Computed values

Task: estimate the r2SCAN, of the electrons alone, at long wavelengths result for BeSiF₆ (Imm2).
Answer: real part of the refractive index 1.362 and refractive index anisotropy (Δn) 0.009

Task: estimate the r2SCAN, of the electrons alone, at long wavelengths result for NaGaS₂ (I4̄2d).
Answer: real part of the refractive index 2.068 and refractive index anisotropy (Δn) 0.000

Q: What does r2SCAN, of the electrons alone, at long wavelengths give for BaLa2PdO5 (P4/mbm)?
A: The real part of the refractive index is 2.289 and the refractive index anisotropy (Δn) is 0.093.

Task: estimate the r2SCAN, of the electrons alone, at long wavelengths result for Ge₃SeS₂ (Pnma).
Answer: real part of the refractive index 3.147 and refractive index anisotropy (Δn) 0.177

Q: What does r2SCAN, of the electrons alone, at long wavelengths give for NaLiZrF₆ (P3̄1m)?
A: The real part of the refractive index is 1.464 and the refractive index anisotropy (Δn) is 0.005.

Task: estimate the r2SCAN, of the electrons alone, at long wavelengths result for tetrasodium orthosilicate (P1̄).
Answer: real part of the refractive index 1.546 and refractive index anisotropy (Δn) 0.008
In the lab, Na4SiO4 (P-1) shows a refractive index of 1.536 (at 589 nm).

Task: estimate the r2SCAN, of the electrons alone, at long wavelengths result for BAsO₃ (Cc).
Answer: real part of the refractive index 1.714 and refractive index anisotropy (Δn) 0.196

Q: What does r2SCAN, of the electrons alone, at long wavelengths give for LiAsF6 (Fm-3m)?
A: The real part of the refractive index is 1.362 and the refractive index anisotropy (Δn) is 0.000.